Relaxed structures from a DFT study of Si on Al's site next to interstitial H in Al2O3 (C2/m); on the Al site with 4 O at a mean 1.77 Å

They can include metastable forms, forms that only their symmetry keeps from distorting, and reference structures, such as a clean host or a free molecule. Many lattices were held, and may come from another functional. Learned potentials proposed many of the starting structures, and made any amorphous part.

A supercell with the defect (75 Al, 1 H, 114 O and 1 Si atoms, charge +1, net moment 1 μB), relaxed in HSE06:
191
Lattice="1.3533 11.64 -5.4554 -10.4556 5.82 -5.4297 3.1978 7.275 10.8979" pbc="T T T"
Al -8.421 14.551 -9.269
Al -8.426 17.461 -9.27
O -8.039 11.634 -7.58
O -8.025 14.539 -7.556
O -8.025 17.461 -7.563
Al -5.251 13.044 -7.064
Al -5.214 15.976 -7.047
O -4.272 11.555 -6.767
O -4.301 14.499 -6.762
Al -8.389 10.146 -6.4
Al -8.364 13.132 -6.384
Al -2.452 14.535 -6.438
Al -8.338 16.014 -6.427
O -6.454 10.144 -5.87
O -0.585 11.636 -5.816
O -6.518 13.095 -5.777
O -6.509 15.997 -5.797
O -6.506 18.912 -5.798
O -8.483 8.747 -5.062
O -2.583 10.183 -5.084
O -8.48 11.615 -5.076
O -2.593 13.074 -5.084
O -8.502 14.546 -5.056
O -2.598 15.994 -5.075
Al -0.749 13.094 -4.452
Al -6.659 5.81 -4.434
Al -6.645 8.698 -4.426
Al -0.74 10.183 -4.445
Al -6.657 11.674 -4.405
Al -6.658 14.566 -4.426
Al -6.662 17.466 -4.437
Al -6.657 20.372 -4.443
O -4.81 8.724 -4.132
O 1.098 10.183 -4.126
O -4.817 11.643 -4.137
O 1.095 13.095 -4.133
O -4.818 14.551 -4.107
O -4.821 17.462 -4.107
Al -3.882 7.269 -3.822
Al -3.881 10.184 -3.835
Al -3.878 13.098 -3.829
Al -3.884 16.008 -3.821
O -6.968 4.356 -3.302
O -6.968 7.265 -3.298
O -1.065 8.729 -3.319
O -6.944 10.184 -3.332
O -1.058 11.637 -3.319
O -6.976 13.106 -3.288
O -1.065 14.545 -3.321
O -6.974 16.013 -3.297
O -6.979 18.921 -3.302
O -6.966 21.825 -3.304
O -3.495 4.35 -2.116
O -3.484 7.265 -2.118
O -3.485 10.181 -2.129
O -3.482 13.092 -2.123
O -3.479 16.007 -2.112
O -3.479 18.911 -2.113
Al -0.688 5.822 -1.616
Al -6.567 7.26 -1.588
Al -0.664 8.728 -1.611
Al -6.566 10.18 -1.606
Al -0.658 11.638 -1.61
Al -6.565 13.1 -1.582
Al -0.657 14.548 -1.616
Al -6.571 16.011 -1.59
Al -0.661 17.461 -1.609
Al -6.572 18.919 -1.599
Al -6.557 21.826 -1.598
O 0.26 4.37 -1.333
O -5.639 5.799 -1.303
O 0.274 7.264 -1.328
O -5.635 8.722 -1.318
O 0.277 10.18 -1.325
O -5.633 11.638 -1.319
O 0.277 13.094 -1.325
O -5.631 14.558 -1.301
O 0.274 16.006 -1.325
O -5.636 17.466 -1.296
O -5.627 20.367 -1.302
Al -3.8 5.81 -0.98
Al -3.791 8.725 -0.987
Al -3.789 11.635 -0.99
Al 2.118 13.096 -0.997
Al -3.79 14.544 -0.988
Al -3.793 17.457 -0.982
Al -3.784 20.378 -0.998
O -1.963 2.9 -0.363
O -1.964 5.813 -0.361
O -1.955 8.724 -0.367
O -7.855 10.185 -0.355
O -1.955 11.639 -0.365
O -1.952 14.551 -0.367
O -7.861 13.1 -0.345
O -1.948 17.462 -0.337
O -3.947 7.271 0.379
O -3.943 10.184 0.372
O 1.961 11.638 0.364
O -3.941 13.1 0.375
O 1.963 14.552 0.364
O -3.935 16.017 0.395
O -3.93 18.902 0.397
O -3.936 21.82 0.375
Al -2.115 4.361 1.001
Al -2.113 7.272 1
Al -2.11 10.186 0.998
Al -8.01 11.64 1.014
Al -2.108 13.087 1
Al -2.09 15.973 0.974
Al -2.084 18.937 0.96
O -0.265 4.361 1.315
O -0.263 7.27 1.316
O -6.169 8.729 1.341
O -0.269 10.188 1.322
O -6.169 11.641 1.334
O -0.267 13.098 1.32
O -6.176 14.548 1.339
O -0.263 16.008 1.319
O -6.188 17.456 1.339
O -0.265 18.907 1.331
O -6.177 20.379 1.339
Al 0.669 2.909 1.618
Al 0.666 5.815 1.612
Al -5.234 7.275 1.632
Al 0.657 8.732 1.62
Al -5.234 10.186 1.62
Al 0.667 11.642 1.61
Al -5.234 13.095 1.622
Al 0.669 14.551 1.606
Al -5.246 16.001 1.623
Al 0.683 17.456 1.608
Al -5.27 18.916 1.574
O -2.419 5.817 2.139
O -2.413 8.729 2.131
O -2.417 11.644 2.136
O -2.411 14.556 2.132
O -2.39 20.373 2.11
O -2.369 17.428 2.186
O 1.078 2.912 3.32
O 1.076 5.82 3.315
O 1.062 8.736 3.323
O -4.83 10.188 3.328
O 1.056 11.657 3.321
O -4.828 13.098 3.33
O 1.014 14.585 3.327
O -4.841 16.012 3.333
O 1.086 17.459 3.317
O 1.05 20.349 3.325
H -3.436 18.84 3.419
Al -2.006 8.74 3.835
Al -2.014 11.663 3.843
Al -2.035 14.593 3.838
Si -2.072 17.544 3.816
O -1.082 7.278 4.134
O -1.084 10.201 4.131
O -6.975 11.64 4.147
O -1.099 13.138 4.135
O -6.981 14.558 4.146
O -1.178 16.15 4.097
Al 0.766 4.366 4.456
Al 0.763 7.278 4.456
Al 0.755 10.194 4.455
Al -5.136 11.64 4.465
Al 0.745 13.111 4.454
Al -5.142 14.54 4.466
Al 0.775 16.034 4.463
Al 0.81 18.902 4.464
O -3.303 8.727 5.079
O 2.587 10.194 5.081
O -3.306 11.645 5.094
O 2.585 13.113 5.075
O -3.309 14.561 5.098
O 2.602 16.008 5.079
O 0.613 5.82 5.815
O 0.604 8.73 5.82
O 0.598 11.653 5.817
O -5.291 13.1 5.832
O 0.587 14.579 5.805
Al 2.434 8.729 6.444
Al -3.452 10.195 6.446
Al 2.422 11.64 6.438
Al 2.433 14.559 6.435
O -1.615 10.183 6.775
O -1.621 13.092 6.784
Al -0.684 8.728 7.067
Al -0.687 11.637 7.072
O 2.133 7.275 7.583
O 2.119 10.186 7.579
O 2.12 13.103 7.571
Al 2.55 7.275 9.285
Al 2.519 10.181 9.284
